Computed values

Pb3SnSSe3 (Cm) was studied in DFT-HSE06, where its average volume per atom equals 28.4 Å^3/atom.
Within DFT-r2SCAN, a Ge-for-Mg substitution (GeMg) in MgSiO3 ilmenite (1 in 8) is found to have a unit cell dimension a of 4.747 angstrom, a lattice parameter c of 13.88 angstrom, an average distance from the dopant site to its 6 nearest neighbors of 2.256 angstrom and a relative change in volume per atom of 3.029 %.
A neutral Al-site vacancy (VAl) (site 1 of 3) in Al9YCa2 (R-3m, No. 166) (48-atom cell) was studied in HISS, where its N(E) within ~0.4 eV of EF equals 0.344 states/eV per atom.
A (100) film of MgScZr (about 8 Å thick, with Al for the outermost Mg) was studied in DFT-PBEsol, where its N(E) within ~0.2 eV of EF equals 1.187 states/eV per atom.
Within HISS, a (110) slab of Rh4RuHf5 (about 9 Å thick, with Ni for the outermost Rh) is found to have a computed electronic band gap of 0.00 eV.
A neutral Se-site vacancy (VSe) (3-fold site) in Sn2Se3 (R-3m, No. 166) (35-atom cell) was studied in HSE06+D3(BJ), where its N(E) within ~0.4 eV of EF equals 0.279 states/eV per atom.
A two-dimensional (2D) nanosheet of ordered WS0.5Te1.5 (Pm, No. 6) (1 layer) was studied in rev-vdW-DF2 (remark: doubtful), where its ionization energy equals 4.91 eV.
the BaAsF (001) surface (Cmcm, No. 63) (8.7 Å film) was studied in DFT (LDA) (remark: doubtful), where its N(E) within ~0.2 eV of EF equals 0.295 states/eV per atom.
Within DFT-HSE06, a neutral Te-site vacancy (VTe) (site 6 of 8) in BiSn2Sb3Te8 (Cm, No. 8) (42-atom cell) is found to have a computed width of the largest electronic gap close to EF of 0.271 eV and a computed gap between the highest occupied and lowest unoccupied levels of 0.271 eV.
Within DFT-HSE06, a neutral Zn vacancy in Sr2RuZnO6 (I4/m) (40-atom cell) is found to have a N(E) within ~0.4 eV of EF of 0.149 states/eV per atom, a degree of spin polarisation around EF of 97.39 %, a total spin magnetic moment of the cell of 6 μ_B and a max. atomic spin moment ms of 1.036 μ_B.
Within optB88-vdW, hexagonal perovskite Nb4Ba5O15 (remark: doubtful: it includes the strain energy of another functional's geometry) is found to have an enthalpy of formation of -3.31 eV/atom.
LaYSbO2 (I4mm) was studied in MACE-MPA-0 (machine-learned potential) (remark: without LO-TO splitting), where its top zone-centre optical mode equals 473 cm-1.
A Ga-for-vanadium substitution (Ga_V) in A15 AuV3 (Pm-3n, No. 223) (1 in 24) was studied in DFT-r2SCAN, where its ΔE_sub equals -0.29 eV.
Within DFT-r2SCAN, the Ga2AgRh2 (100) surface (P4/mbm, No. 127) (10.6 Å film) is found to have a computed electronic band gap of 0.00 eV.
Within PET-OMAD-S (machine-learned potential), Ta substituting for Nb (next to 6 Mo, 6 Nb and 2 W) in Nb5W2Mo5 (C2/m) (1 in 15) is found to have a ΔE_sub of -0.08 eV.
the Ni3Ru5 (11-20) surface (P-6m2, No. 187) (5.3 Å film) was studied in DFT-r2SCAN, where its N(E) within ~0.2 eV of EF equals 1.588 states/eV per atom.
the YbCsI3 (001) surface (Pnma, No. 62) (16.6 Å film) was studied in DFT-PBEsol, where its electron affinity (EA) equals 2.68 eV.
WOF3 (Cmcm) was studied in rVV10, where its average volume per atom equals 12.9 Å^3/atom.
the Ga4Ba9 (110) surface (I4/m, No. 87) (9.4 Å film) was studied in optB88-vdW, where its workfunction equals 2.36 eV.
SnPbZn2K4 (Amm2, No. 38) was studied in PBEsol+D3 (remark: doubtful: it includes the strain energy of another functional's geometry), where its enthalpy of formation equals -0.13 eV/atom.
A P-for-O substitution (P_O) (site 1 of 5) in V2BaO6 (C222, No. 21) (1 in 18) was studied in DFT-HSE06, where its computed gap between the highest occupied and lowest unoccupied levels equals 1.648 eV, its total spin magnetic moment of the cell equals 1 μ_B and its max. atomic spin moment ms equals 0.388 μ_B.
Sc6RhAs2 (P-62m) was studied in DFT-HSE06 (remark: doubtful: it includes the strain energy of another functional's geometry), where its enthalpy of formation equals -0.99 eV/atom.
Within N12-SX, the (100) surface of Ba2PdPH (P21/m) (13.0 Å film) is found to have a computed electronic band gap of 0.48 eV.
Within DFT-PBEsol, the TaKO3 (11-20) surface (R-3, No. 148) (10.9 Å film) is found to have a surface energy γ of 0.56 J/m².
An Y-for-La substitution (YLa) in NiLaSrO4 (Cmcm, No. 63) (1 in 4) was studied in DFT-HSE06, where its N(E) within ~0.4 eV of EF equals 0.001 states/eV per atom, its total spin magnetic moment of the cell equals 4 μ_B and its max. atomic spin moment ms equals 1.619 μ_B.
Within HSE06+D3(BJ), a Si-for-Se substitution (SiSe) in cinnabar-type HgSe (P3_221, No. 154) (1 in 12) is found to have a computed gap between the highest occupied and lowest unoccupied levels of 0.491 eV.
Within DFT-HSE06, the (110) surface of Hf2RhAu3 (P4mm) (9.8 Å film) is found to have a workfunction of 4.61 eV.
Within r2SCAN+D4, ordered Hg0.6Zn0.4Te (R3m, No. 160) is found to have an average volume per atom of 32.2 Å^3/atom.
Within MGGAC, the Ru2CsAs2 (101) surface (I4/mmm, No. 139) (7.7 Å film) is found to have a N(E) within ~0.2 eV of EF of 0.686 states/eV per atom.
Within DFT-PBEsol, TaGaO4 (I4_1md, No. 109) is found to have a softest optical mode frequency at q = 0 (negative if unstable) of 76.85 cm-1.
The (11-20) surface of Ba2Pt6GaAs (R-3m) (6.7 Å film) was studied in r2SCAN+SOC, where its workfunction equals 4.28 eV.
Within DFT-PBEsol, a (10-10) slab of Y3MgN (about 8 Å thick ({211} on the underlying cubic axes), with La for the outermost Y) is found to have a N(E) within ~0.2 eV of EF of 0.975 states/eV per atom.